r2SCAN+rVV10 run on PdV2Se2S4 (C2/m, #12) finished: average partial charge on palladium by Bader partitioning = 0.22 e, average partial charge on vanadium by Bader partitioning = 1.52 e, average partial charge on selenium by Bader partitioning = -0.38 e, average partial charge on sulfur by Bader partitioning = -0.62 e
r2SCAN+rVV10 shifted to the HSE06 gap run on C12H14Cl2N2OSZn (P-1, #2) finished: long-wavelength index of refraction = 1.78, ε∞ = 3.16, real refractive index (589 nm) = 1.83, long-wavelength Δn = 0.325, Δn at 589 nm = 0.385, Abbe number (νd) = 21
r²SCAN run on Cr2Pd5Pt5 (C2/m, #12) finished: max. atomic-sphere spin moment ms = 3.08 μB
r²SCAN run on Ca2Ir3Al9 (Cmcm, #63) finished: mean Bader atomic volume of calcium = 13.0 Å^3, mean Bader atomic volume of iridium = 39.9 Å^3, mean Bader atomic volume of aluminum = 10.0 Å^3
r²SCAN run on TaIrCu4 (F-43m, #216) finished: density of states at the Fermi level with spin-orbit coupling = 0.16 per eV per atom, atomisation energy per atom including spin-orbit effects = 5.09 eV atom⁻¹
r²SCAN run on Hf3Co2IrGa3 (P-62m) finished: number of 5d electrons per hafnium atom in filled states = 3.1, mean energy of the filled hafnium 5d states measured from the Fermi level = -2.51 eV, number of 3d electrons per cobalt atom in filled states = 7.8, mean energy of the filled cobalt 3d states measured from the Fermi level = -1.93 eV, number of 5d electrons per iridium atom in filled states = 8.0, mean energy of the filled iridium 5d states measured from the Fermi level = -3.22 eV
r2SCAN+rVV10 run on C16H22CuN4O10 (P-1) finished: depth of the opposite-spin VBM below the overall VBM = 0.23 eV, E_CBM(opposite spin) − E_CBM = 0.92 eV
r²SCAN run on CsSbO(OH)4 (P-1, #2) finished: effective electron mass at 18° to the [01−1] direction = 0.45 m_e, effective electron mass at 15° to the [1−1−1] direction = 0.51 m_e, effective electron mass at 22° to the [110] direction = 0.56 m_e
r²SCAN run on URhSi (Pnma, #62) finished: modulus of rigidity (G) = 61.9 GPa, Young modulus = 160 GPa, Poisson's ratio ν = 0.29, mass density = 11.3 g cm⁻³, incompressibility K = 126 GPa, universal anisotropy index A^U = 0.42
r²SCAN run on Ba2WMoO8 (I-4) finished: stiffness coefficient c16 = -11.4 GPa
r2SCAN+U run on Li2FeGaO4 (P2/m, #10) finished: theoretical smallest valence-to-conduction band separation at the same k-point = 2.10 eV
r2SCAN+U run on Ag4CuF6 (P4/mnc, #128) finished: NN Cu–F separation = 1.87 Å, NN Ag–F separation = 2.45 Å
r2SCAN+U run on fresnoite-type Ba2VSi2O8 finished: mean Bader atomic volume of barium = 24.4 Å^3, mean Bader atomic volume of vanadium = 7.9 Å^3, mean Bader atomic volume of silicon = 2.8 Å^3, mean Bader atomic volume of oxygen = 15.8 Å^3
r2SCAN+rVV10 run on K2NpSnSe4 (P2/m, #10) finished: effective mass of holes at 8° to the a-axis = 0.37 m_e, effective mass of holes in the b direction = 1.5 m_e, hole effective mass at 8° from the normal to the ab plane = 3.3 m_e
r²SCAN run on CoPd5As (P4/mmm, #123) finished: unscreened Drude plasma frequency ħω_p = 4.66 eV, Q_LSP (−ε′/ε″) at 633 nm = 0.13, solar absorptance αs (opaque) = 38 %, visible light transmittance of a 10 nm film = 18 %, energy width ΔE of the hyperbolic window = 0.00 eV, mean ε2 over 800–2500 nm (interband only, no Drude term) = 36
r2SCAN with spin–orbit coupling run on Fe2IrGa (F-43m) finished: mL(Ir) with spins along the a direction = 0.035 μB, mL(Ga) with spins along the a direction = 0.004 μB
HSE06 run on TlCrWO6 (P312) finished: theoretical smallest valence-to-conduction band separation at the same k-point = 2.18 eV, theoretical band gap including spin-orbit coupling = 2.05 eV
r2SCAN+rVV10 run on Ag2MnInSe4 (I-4, #82) finished: size of the In NMR quadrupolar coupling CQ = 9.24 MHz, highest-frequency In NQR line = 1.54 MHz, principal component of the electric field gradient at the selenium site = 11.5 ×10²¹ V/m², asymmetry parameter of the electric field gradient at Se = 0.14
r2SCAN+rVV10 run on Ga2GeBi (I-42d) finished: B0 = 53 GPa
r²SCAN run on RbK2TbV2O8 (P-3m1, #164) finished: electron band mass = 1.70 m_e
r2SCAN+rVV10 run on RbAuZrTe3 (P21/m) finished: cell volume per atom = 31.6 Å³ per atom
r²SCAN run on La2Ag2Al3 (C2/m) finished: mean Bader atomic volume of lanthanum = 24.0 Å^3, mean Bader atomic volume of silver = 26.2 Å^3, mean Bader atomic volume of aluminum = 19.4 Å^3
r²SCAN run on RbInF4·2H2O (C2/c, #15) finished: energy above the hull (EAH) = 0.0 meV per atom, atomization energy per atom = 3.81 eV atom⁻¹, mass density = 3.46 g cm⁻³
r²SCAN run on LaRhZn2 (Cmcm, #63) finished: principal component of the electric field gradient at the lanthanum site = -3.81 ×10²¹ V/m², asymmetry parameter of the electric field gradient at La = 0.73, size of the La NMR quadrupolar coupling CQ = 19.0 MHz, highest-frequency La NQR line = 3.84 MHz, principal component of the electric field gradient at the rhodium site = 14.8 ×10²¹ V/m², asymmetry parameter of the electric field gradient at Rh = 0.52